DFT results

* Y4AlCl5 (P-1): DFT (LDA) electronic DOS in a window of about ±0.4 eV centered on the Fermi energy 0.394 states/eV per atom
* La₂RuNi₃ (R-3m): HISS+SOC electronic DOS in a window of about ±0.4 eV centered on the Fermi energy 0.501 states/eV per atom